First-principles data

## baddeleyite (ZrO2), vacancy-Al pair (V_O–Al_Zr), charge 0, spin 1/2, on the O site with 3 Zr at a mean 2.09 Å, about C1 symmetry, nucleus: Zr with 6 O at 2.04 to 2.29 Å, 3.45 Å from the atom with the most spin
PBEsol on HSE06 geometries results
remark: not checked against measurements
⁹¹Zr nuclear quadrupole coupling constant (NQCC): -51.0 MHz

## quartz (SiO2) in P3221, F-Zr pair (F_i–Zr_Si), charge 0, spin 1/2, about C1 symmetry, nucleus: Zr with 4 O at 1.91 to 2.16 Å and 1 F at 2.07 Å, part of the defect, 2.16 Å from the atom with the most spin
DD-PBE0 on HSE06 geometries results
remark: the sign means little, as η is near 1
⁹¹Zr nuclear quadrupole coupling constant (NQCC): -31.1 MHz

## hexagonal La2O3 in P-3m1, Zr on La's site, charge 0, spin 1/2, about Cs symmetry, nucleus: Zr with 5 O at 2.06 to 2.17 Å, part of the defect and with the most spin
r2SCAN on HSE06 geometries results
remark: not checked against measurements; this charge is never the stable one
⁹¹Zr nuclear quadrupole coupling constant (NQCC): -67.3 MHz

## monoclinic HfO2 in P21/c, Zr-Al pair (Zr_Hf–Al_Hf), charge 0, spin 1/2, about C1 symmetry, nucleus: Zr with 7 O at 2.05 to 2.42 Å, part of the defect, 4.75 Å from the atom with the most spin
r2SCAN on HSE06 geometries results
remark: a lower, rearranged state exists
⁹¹Zr nuclear quadrupole coupling constant (NQCC): -37.3 MHz
net spin within the atom's Voronoi cell: 0.000 electrons